r2SCAN gives trigonal Cd4Mg2S3Se3 (P3m1) (at 4 GPa) a cell volume per atom of 24.6 Å^3/atom.